Computed values

We ran optB88-vdW on the Sr2ZnO3 (001) surface [C2/c, no. 15] (17.7 Å film) and found that its computed smallest valence-to-conduction band gap at the same k-point is 2.208 eV.
When the (001) surface of Li2O [P42/mnm] (4.6 Å film) is calculated with HSE06, the computed smallest valence-to-conduction band gap at the same k-point is 4.092 eV.
We ran r2SCAN+rVV10 on the (010) surface of LaCoN3 [C2/m] (4.0 Å film) and found that its computed smallest valence-to-conduction band gap at the same k-point is 0.680 eV.
When the α-LiN3 (010) surface (6.6 Å film) is calculated with HSE06, the computed smallest valence-to-conduction band gap at the same k-point is 5.583 eV.